DFT results

hexagonal La₃MnInS₇ (#173) by DFT (r2SCAN) → modulus of the manganese nuclear quadrupole coupling e²Qq/h 3.26 MHz, highest Mn NQR frequency 0.979 MHz, electric field gradient V_zz at In -2.95 ×10²¹ V/m², EFG asymmetry parameter η at the In site 0.00, modulus of the indium nuclear quadrupole coupling e²Qq/h 55.1 MHz, highest In NQR frequency 9.18 MHz
hexagonal Sc₃PtGa₂Al₃ (#189) by DFT (r2SCAN) → modulus of the gallium nuclear quadrupole coupling e²Qq/h 18.9 MHz, highest Ga NQR frequency 9.47 MHz, electric field gradient V_zz at Al -1.50 ×10²¹ V/m², EFG asymmetry parameter η at the Al site 0.58, modulus of the aluminum nuclear quadrupole coupling e²Qq/h 5.33 MHz, highest Al NQR frequency 1.51 MHz
monoclinic CsRuV₂O₈ (#12) by DFT (r2SCAN) → modulus of the ruthenium nuclear quadrupole coupling e²Qq/h 13.2 MHz, highest Ru NQR frequency 3.88 MHz, electric field gradient V_zz at V -1.94 ×10²¹ V/m², EFG asymmetry parameter η at the V site 0.36, modulus of the vanadium nuclear quadrupole coupling e²Qq/h 2.44 MHz, highest V NQR frequency 0.516 MHz
Zr2Ti2SbAs (I4mm) by DFT (r2SCAN) → modulus of the antimony nuclear quadrupole coupling e²Qq/h 51.8 MHz, highest Sb NQR frequency 15.5 MHz, electric field gradient V_zz at As -0.67 ×10²¹ V/m², EFG asymmetry parameter η at the As site 0.00, modulus of the arsenic nuclear quadrupole coupling e²Qq/h 5.01 MHz, highest As NQR frequency 2.50 MHz
rhombohedral K₃AgMgCl₆ (#166) by r2SCAN+rVV10 → modulus of the chlorine nuclear quadrupole coupling e²Qq/h 4.86 MHz, highest Cl NQR frequency 2.44 MHz
tetragonal VMnPd₂ (#123) by DFT (r2SCAN) → modulus of the manganese nuclear quadrupole coupling e²Qq/h 7.18 MHz, highest Mn NQR frequency 2.15 MHz, electric field gradient V_zz at Pd 4.27 ×10²¹ V/m², EFG asymmetry parameter η at the Pd site 0.85, modulus of the palladium nuclear quadrupole coupling e²Qq/h 68.2 MHz, highest Pd NQR frequency 18.5 MHz
monoclinic K₅SrTaP₄ (#9) by r2SCAN+rVV10 → modulus of the tantalum nuclear quadrupole coupling e²Qq/h 284 MHz, highest Ta NQR frequency 57.3 MHz
orthorhombic Zr₄TiZn (#65) by DFT (r2SCAN) → modulus of the zinc nuclear quadrupole coupling e²Qq/h 4.12 MHz, highest Zn NQR frequency 1.23 MHz
monoclinic Pd₂ZnSi₂ (#12) by DFT (r2SCAN) → modulus of the zinc nuclear quadrupole coupling e²Qq/h 29.6 MHz, highest Zn NQR frequency 8.72 MHz, electric field gradient V_zz at Si 2.29 ×10²¹ V/m², EFG asymmetry parameter η at the Si site 0.52
tetragonal SrSc₂Pd₃ (#123) by DFT (r2SCAN) → modulus of the scandium nuclear quadrupole coupling e²Qq/h 6.34 MHz, highest Sc NQR frequency 1.36 MHz
monoclinic Sc₈MnZn₂ (#12) by DFT (r2SCAN) → modulus of the zinc nuclear quadrupole coupling e²Qq/h 12.3 MHz, highest Zn NQR frequency 3.65 MHz
hexagonal Hf₃Ta₃FeGa₂ (#189) by DFT (r2SCAN) → modulus of the gallium nuclear quadrupole coupling e²Qq/h 37.9 MHz, highest Ga NQR frequency 19.0 MHz
tetragonal PdPt₇Bi₂As₂ (#139) by DFT (r2SCAN) → modulus of the arsenic nuclear quadrupole coupling e²Qq/h 68.5 MHz, highest As NQR frequency 34.2 MHz
orthorhombic SrAg₂ZnIn (#44) by DFT (r2SCAN) → modulus of the zinc nuclear quadrupole coupling e²Qq/h 7.18 MHz, highest Zn NQR frequency 2.07 MHz, electric field gradient V_zz at In 5.77 ×10²¹ V/m², EFG asymmetry parameter η at the In site 0.98, modulus of the indium nuclear quadrupole coupling e²Qq/h 108 MHz, highest In NQR frequency 16.4 MHz
orthorhombic V₄MnRu (#65) by DFT (r2SCAN) → modulus of the ruthenium nuclear quadrupole coupling e²Qq/h 25.7 MHz, highest Ru NQR frequency 7.69 MHz
tetragonal TaNiAu₂ (#99) by DFT (r2SCAN) → modulus of the nickel nuclear quadrupole coupling e²Qq/h 4.77 MHz, highest Ni NQR frequency 2.39 MHz
tetragonal VRh₆Zn (#123) by DFT (r2SCAN) → modulus of the zinc nuclear quadrupole coupling e²Qq/h 3.21 MHz, highest Zn NQR frequency 0.964 MHz
trigonal RbBaCrCl₆ (#163) by r2SCAN+U+rVV10 → modulus of the barium nuclear quadrupole coupling e²Qq/h 55.7 MHz, highest Ba NQR frequency 27.8 MHz, electric field gradient V_zz at Cr -0.116 ×10²¹ V/m², EFG asymmetry parameter η at the Cr site 0.00, modulus of the chromium nuclear quadrupole coupling e²Qq/h 0.420 MHz, highest Cr NQR frequency 0.210 MHz
HfZrRh (P4/nmm) by DFT (r2SCAN) → modulus of the zirconium nuclear quadrupole coupling e²Qq/h 11.7 MHz, highest Zr NQR frequency 3.52 MHz, electric field gradient V_zz at Rh -2.00 ×10²¹ V/m², EFG asymmetry parameter η at the Rh site 0.00
monoclinic Ca₂MgTaO₆ (#14) by DFT (r2SCAN) → modulus of the magnesium nuclear quadrupole coupling e²Qq/h 1.56 MHz, highest Mg NQR frequency 0.423 MHz, electric field gradient V_zz at Ta -3.95 ×10²¹ V/m², EFG asymmetry parameter η at the Ta site 0.64, modulus of the tantalum nuclear quadrupole coupling e²Qq/h 303 MHz, highest Ta NQR frequency 62.1 MHz
GeVMoO6 (Pc) by r2SCAN+U → modulus of the vanadium nuclear quadrupole coupling e²Qq/h 9.86 MHz, highest V NQR frequency 2.10 MHz, electric field gradient V_zz at Mo -9.98 ×10²¹ V/m², EFG asymmetry parameter η at the Mo site 0.23, modulus of the molybdenum nuclear quadrupole coupling e²Qq/h 5.31 MHz, highest Mo NQR frequency 1.58 MHz
monoclinic TaOI₂ (#12) by r2SCAN+rVV10 → modulus of the oxygen nuclear quadrupole coupling e²Qq/h 1.11 MHz, highest O NQR frequency 0.332 MHz
monoclinic C₇H₁₂O₁₀SZn (#9) by r2SCAN+rVV10 → modulus of the sulfur nuclear quadrupole coupling e²Qq/h 5.05 MHz, highest S NQR frequency 2.53 MHz
tetragonal SmOI (#129) by r2SCAN+rVV10 → modulus of the iodine nuclear quadrupole coupling e²Qq/h 91.1 MHz, highest I NQR frequency 27.3 MHz